formula, symmetry, system, method, remark, result
NbCl5 adsorbed on Cl-precovered (7.8 nm⁻²) Si-terminated NbSi2(10-12), -, 1.53 nm² of surface per periodic cell, rev-vdW-DF2, the surface itself rearranges; the layer has a lower arrangement that the search missed, adsorbate net charge from Bader charge analysis -0.01 e; Δφ on adsorption -0.09 eV; highest adsorbate normal-mode frequency (harmonic approximation) 427 cm-1
Zn2SnO4 (dizinc stannate), P4122, arsenic at an interstitial site, r²SCAN, the guest may have taken a host atom's site, nearest-neighbor As-O distance (charge state +5) 1.83 Å
GaSb, F-43m, "recoiling Sb atom, bonded to 4 Ga, 144-atom cell at 0 K, kicked along [0.32 -0.48 1], 26° from pointing at a bonded neighbour, on a line that passes 1.2 Å from the Ga atom 2.4 Å ahead", r²SCAN molecular dynamics, -, greatest distance of the primary recoil atom from its original site for an initial kinetic energy of 6.91 eV 1.35 Å; greatest distance of the primary recoil atom from its original site for an initial kinetic energy of 8.29 eV 1.58 Å; greatest distance of the primary recoil atom from its original site for an initial kinetic energy of 9.95 eV 1.91 Å; greatest distance of the primary recoil atom from its original site for an initial kinetic energy of 10.9 eV 2.16 Å; greatest distance of the primary recoil atom from its original site for an initial kinetic energy of 11.9 eV 2.50 Å
aqueous reaction with reactants Si(OH)2(NH2)(NHSiH3) and H2O2 and products SiH3(NH2) and Si(OH)2(NH2)(OOH), -, "non-ionized species at 1 mol·L⁻¹ in pure water, solvent not modeled explicitly", PBE0-D3(BJ)/SMD//B3LYP-D4, checked against only a few measurements, free-energy change ΔG from reactants to products at 25 °C -14.0 kJ mol⁻¹
monoclinic gallia, -, "substitutional magnesium on the gallium site neighboring substitutional carbon on the oxygen site, charge 0, spin 1/2, on the O site with 3 Ga at a mean 1.91 Å and the Ga site with 6 O at a mean 2.00 Å, about C1 symmetry, nucleus: O with 1 C at 1.42 Å and 2 Ga at 1.91 to 2.17 Å, 1.42 Å from the atom with the most spin", HSE, -, ¹⁷O A-tensor eigenvalue of smallest magnitude 5.17 MHz; intermediate-magnitude principal value of the ¹⁷O hyperfine tensor 7.01 MHz; ¹⁷O principal hyperfine coupling constant (largest in magnitude) -62.3 MHz; core contribution to the ¹⁷O Fermi contact term 18.0 MHz
monoclinic HfO2, P21/c, "Ca on Hf's site next to a vacancy of O, on the O site with 3 Hf neighbours at a mean 2.08 Å, net spin 1 μB at charge +1 and 0 μB at charge 0", HISS, one charge is never the lowest (negative U); the host also self-traps holes; such values missed their lab check, vertical absorption energy for exciting a valence band electron to the defect at charge +1 2.64 eV
Bi-for-Ta substitution in amorphous Ta4N, -, mean value over the sites sampled, r²SCAN, not checked against measurements; a learned potential made the glass; other atoms move most in some hops; only 2 sites gave a value; sites were chosen for an easy hop of the host's atom, energy barrier for hopping into an adjacent Ta vacancy 1.14 eV
"fluorinated monoclinic ZrO2(-111), with 18.0 F per nm²", -, "reaction Zr* + 4 F* + pyridine(g) → Zr vacancy + ZrF4(py)(g) (py = pyridine) at a top Zr atom (originally bonded to 6 F; already out on the surface, 6.4 Å from its lattice site), in a rebuilt form of the surface, 1.33 nm² cell", HSE06-D3(BJ)//r²SCAN+rVV10, "not checked against measurements; the surface has many rebuilt forms, and lower ones may exist; the surface is metastable, as it has a lower form", overall ΔE per removed atom 1.39 eV